DFT results

trigonal Cu2InScO4 in P-3m1, #164, on the lattice of Cu2InAlO4 / r2SCANh / calculated smallest direct gap: 2.778 eV
Al3SbAs2 in P3m1 / GW (G0W0@PBE) / calculated smallest direct gap: 1.365 eV